Simulation summary

CdO in Fm-3m, +1.5% biaxial strain in the (111) plane, other dimensions held
functional: PBEsol
average nearest-neighbor distance: 2.369 angstrom
shortest bond length from Cd to its first coordination sphere: 2.369 angstrom
maximum first-shell Cd–neighbour separation r_max: 2.369 angstrom